## cubic yttrium oxide, N_O-N_O pair, charge +2, spin 1, about C2 symmetry, nucleus: O with 4 Y at 2.18 to 2.37 Å, 3.45 Å from the atom with the most spin, mean of 2 alike
hybrid DFT (HSE06) results
¹⁷O isotropic hyperfine coupling constant: -0.49 MHz
¹⁷O anisotropic hfi parameter (A∥ − a)/2: -0.67 MHz
¹⁷O quadrupole coupling constant: -1.09 MHz
EFG asymmetry (V_xx − V_yy)/V_zz: 0.71
N↑ − N↓ in the atom's Voronoi cell: 0.013 electrons
l = 1 component of the spin population in the atom's PAW sphere: 0.007 electrons

## In-Zn-O in the amorphous phase (In:Zn at. ratio 5:1), In atom (bonded to 5 O; 3.90 Å from the defect) at an O vacancy (charge +2; the missing O was bonded to 2 In and 1 Zn; nearest metals Zn at 2.1 Å, In at 2.5 Å, In at 2.5 Å, Zn at 2.6 Å and In at 3.4 Å)
DFT (r2SCAN) results
remark: such values missed their lab check, which had only other elements; a learned potential made the glass
¹¹⁵In NQCC (C_Q): 248 MHz
electric-field-gradient (EFG) asymmetry η: 0.74

## anatase titanium dioxide (I4_1/amd), N_O, total magnetic moment 0 μB for q = +5 and 1 μB for q = +4
hybrid DFT (HSE06) results
remark: it has rearranged away from the named sites; one charge is never the lowest (negative U)
E(4+/5+) - E_VBM: 2.30 eV
E_CBM - E(4+/5+): 1.38 eV

## beta-Ga2O3 (C2/m), Li on Ga's site next to Zr on Ga's site, charge +1, spin 1, on the Ga site with 4 O at a mean 1.84 Å and the Ga site with 6 O at a mean 2.00 Å, about C1 symmetry, nucleus: Ga with 4 O at 1.81 to 1.89 Å, 3.54 Å from the atom with the most spin
hybrid DFT (HSE06) results
remark: the isotropic part lacks core polarization
gallium-69 hyperfine parameter along the principal axis of weakest coupling: -39.1 MHz
intermediate-magnitude principal value of the ⁶⁹Ga hyperfine tensor: -40.7 MHz
gallium-69 hyperfine parameter along the principal axis of strongest coupling: -41.6 MHz

## unpassivated (110) face of rutile-structured GeO2, ordered monolayer of the phosphonic acid C12H27O3P (R-PO(OH)2 → RPO3H* + H*, R = dodecyl, H* on a surface anion), 2.8 × 10¹⁴ molecules/cm², 1 per cell
optB88-vdW on rev-vdW-DF2 geometries results
remark: not checked against measurements; sensitive to the slab's thickness
energy change per molecule on reaction of the gas with the uncoated surface (negative if energy is released): -4.36 eV

## monoclinic hafnium oxide, C_O-W_Hf pair, charge +1, spin 1/2, on the O site with 4 Hf at a mean 2.20 Å, about C1 symmetry, nucleus: W with 6 O at 1.89 to 2.25 Å and 1 C at 1.91 Å, part of the defect, 1.91 Å from the atom with the most spin
r2SCAN on HSE06 geometries results
remark: transition-metal guests' couplings missed their lab check; this charge is never the stable one; the isotropic part lacks core polarization; in a test radical the isotropic part was over 25% off the all-electron value
b(¹⁸³W) (hyperfine tensor with A∥ = a + 2b): 2.52 MHz

## gaseous MoO(NH2)(iPr-amd), name: amido(N,N'-diisopropylacetamidinato)oxomolybdenum
ωB97M-V//ωB97X-D3(BJ) results
remark: not checked against measurements
EA_ad: 0.13 eV

## clean TiN(100) surface, C atom (in CH3; bonded to 3 H, and to Ti of the surface) of the adsorbed product of the step AlMe3 → AlMe2* + Me*, 0.86 nm⁻² coverage
PBEsol ΔSCF on r2SCAN+rVV10 geometries results
remark: its lab check passed, but had no case like this; the program warned about the relaxation's electronic state; the product may have lower forms
binding energy of the C 1s photoemission line (zero at the Fermi level, calibrated using one measured line): 283.06 eV

## adsorbate-free W(110), surface W atom (bonded to 10 W, and to O and Cu of the adsorbate; level with the adsorbate-free surface's top heavy atom) beside the adsorbed product of the step Cu(acac)2 → Cu(acac)* + acac*, 0.88 nm⁻² coverage
PBEsol ΔSCF on r2SCAN+rVV10 geometries results
remark: its lab check passed, but had no case like this; the product may have lower forms
binding energy of the W 4f7/2 photoemission line (zero at the Fermi level, calibrated using one measured line): 31.35 eV
ΔBE(W 4f7/2) vs. the substrate peak: -0.04 eV

## O2 on acac-precovered Rh(211) (1.7 acac/nm²), 1.78 nm² cell, acac: acetylacetonate
rev-vdW-DF2 results
remark: an adsorbed state may be short-lived
net Bader charge of the adsorbate: -0.67 e
change in surface work function after adsorption: 0.16 eV
highest adsorbate normal-mode frequency (harmonic approximation): 763 cm-1

## the aqueous equilibrium [Pt(OH)4(H2O)2] + C6H5N3 ⇌ [Pt(C6H5N3)(OH)4(H2O)] + H2O, ligand, in any protonation state: benzotriazole
PBE0-D3(BJ)/SMD//B3LYP-D4 with 12 explicit outer waters results
remark: not checked against measurements, and ωB97M-V/SMD's mean absolute error on binding constants is 2.5 log units
decadic logarithm of K_eq at 25 °C: 7.4

## InMe3 adsorbed on InP(100)-(2×2), ending in P dimers with one H each, coverage 0.72 per nm², intact
r2SCAN+rVV10 results
remark: at best metastable, as a reacted form is lower in r2SCAN+rVV10
energy cost of deforming the surface to its adsorbed geometry: 0.08 eV
deformation energy of the adsorbate: 0.13 eV
interaction energy of the strained adsorbate and surface in the distortion/interaction analysis: -1.22 eV
nonlocal dispersion component of E_ads: -0.35 eV

## monoclinic ZrO2, space group P21/c, doped with magnesium (6.25% of cation sites) and containing 3.12% compensating oxygen vacancies, Zr30Mg2O62 SQS supercell, one configuration, matched to the polar phase's (001) plane at 0% biaxial strain, own lowest-energy orientation
DFT-PBEsol results
remark: not checked against measurements; the polar phase is strongly distorted
relative energy (polar Pca2_1 film = 0): -46.8 meV per formula unit

## gas-phase reaction In(OAc) → In + OAc
CCSD(T)//PBE0-D3(BJ) results
remark: not checked against measurements; spin-orbit coupling is treated only roughly; the program warned about an electronic state
bond dissociation enthalpy at 298 K: 427.8 kJ/mol

## rearranged, initially bare monoclinic ZrO2(001) surface in which 2.8 O atoms per nm² have each been replaced by 2 Br, surface area of 1.07 nm² per cell
r2SCAN+rVV10 results
remark: a rebuilt layer, which a real surface needn't reach; from a provisional projection
mean ICOHP of the intact Zr–O back bonds before modification, for surface Zr bonded to 2 Br of the added atoms: -4.42 eV
mean ICOHP of the intact Zr–O back bonds after modification, for surface Zr bonded to 2 added Br: -4.59 eV

## H at an interstitial site near the interface of h-BN on monolayer WSe2, 3.3 Å into the h-BN from interface 2, bonded to 1 N at charge +1, bonded to 2 B at charge -1
TASK results
remark: one site in one model; includes a wider rearrangement of the stack; not converged with the cell's size; the same calculation in HSE06 missed its lab check
+1/-1 transition energy above the valence-band top of single-layer WSe2: 1.29 eV

## HfZrO4 (HZO) (P-1), Rh_Hf, alloy with an ordered atomic arrangement
DFT (r2SCAN) results
remark: this charge state isn't settled
QTAIM charge of the Rh atom with the defect in the +4 charge state: 1.97 e

## Si3Ge (P-4m2) with P on 1.04% of the Si sites (3.8×10²⁰ cm⁻³), ordered alloy, periodic array of neutral dopants, site beside 4 Si, at the undoped r2SCAN lattice, site symmetry -42m, no spin-orbit coupling
HSE06 on r2SCAN geometries results
remark: not checked against measurements; another form is close in energy, and other methods may prefer it
height of the Fermi level above the conduction band bottom for rigid-band doping of the pure crystal to the same free-electron density: 0.297 eV
DOS(E_F) of the pristine host under equivalent rigid-band electron doping: 3e+21 per eV per cm³

## elementary step Al(C2H5)2F* → Al(C2H5)2* + F* at the Al/Ru-terminated (110) surface of RuAl
RPBE//rev-vdW-DF2 results
remark: this method puts whole depositions too far uphill
reaction energy relative to isolated adsorbed species, without coadsorbate interactions: 0.47 eV

## heterostructure of monolayer ZrSe2 on polar monolayer CuBiP2Se6, polar layer strained into a √3×√3 on 1×1 coincidence cell at 30° rotation, its side without copper facing ZrSe2 and its dipole pointing the opposite way
HSE06 on r2SCAN+rVV10 geometries results
remark: not checked against measurements
minus the ionization energy referenced to the upper vacuum level, at Γ of the folded supercell zone: -6.210 eV
projected weight of the highest-energy valence band state on layer 1 from the bottom: 0.00 %
projected weight of the highest-energy valence band state on layer 2 from the bottom: 100 %
conduction band minimum relative to the vacuum above, at M in the supercell's folded zone: -5.002 eV
layer-projected weight of the conduction band minimum (CBM) on layer 1 from the bottom: 2 %
layer-projected weight of the conduction band minimum (CBM) on layer 2 from the bottom: 98 %

## 4H-silicon carbide, Mg_Si-Si_C pair, on the quasi-cubic site of C and the quasi-cubic site of Si, net spin 1 μB at charge -1 and 0 μB at charge -2
HISS results
remark: the pair isn't bound at some charges; such values missed their lab check
luminescence band width at 0 K for capture of an electron by the defect with charge -1: 0.39 eV
emission bandwidth at 0 K for hole capture by a center of charge -2: 0.39 eV

## exchange reaction TiH3I(g) + AlH3(g) → TiH4(g) + AlH2I(g)
ωB97M-V//ωB97X-D3(BJ) results
remark: not checked against measurements
ΔH_rxn at 298 K: 39.0 kJ/mol
ΔG_rxn (100 °C, 1 bar): 40.2 kJ/mol
ΔG_rxn (200 °C, 1 bar): 40.4 kJ/mol
ΔG_rxn (300 °C, 1 bar): 40.7 kJ/mol
ΔG_rxn (400 °C, 1 bar): 41.0 kJ/mol

## a-Si3N4 with 4.3 NH2/nm² and 4.3 NH/nm², etch step (*N)2Si(OH)2 + H2O(g) → (*N)Si(OH)3 + *NH (H2O breaking the Si-N back bond, with a neighbouring group of the surface as the proton's relay; once the site has reacted with 1 H2O), 1.16 nm² slab cell, reaction at the Si with starting bonds of 1.65 and 1.66 Å to O and 1.74 and 1.74 Å to N, of which the 1.74 Å one is cleaved
transition-state theory on r2SCAN+rVV10 results
remark: this method missed its lab check on barriers; its edge-sharing tetrahedra may be unusually reactive; one patch of a glass that a learned potential made; one site of one small amorphous model; the surface is metastable, as it has a lower form
log10(r/s⁻¹) for barrier crossing per vacant site from the gas at 1 Torr and 250 °C: -3.2
log10(r/s⁻¹) for barrier crossing per vacant site from the gas at 1 Torr and 600 °C: -0.7
log₁₀[k(25 °C)/s⁻¹] for reaction from the adsorbed complex: -8.9
log₁₀[k(250 °C)/s⁻¹] for reaction from the adsorbed complex: 0.8
log₁₀[k(600 °C)/s⁻¹] for reaction from the adsorbed complex: 6.0

## elementary step cyclo[C(CH2)CCCHCH(O)]* + O* -> cyclo[C(CH)CCCHCH(O)]* + OH* on the Ir(100) surface
RPBE//rev-vdW-DF2 results
remark: not checked against measurements
reaction energy relative to isolated adsorbed species, without coadsorbate interactions: 0.33 eV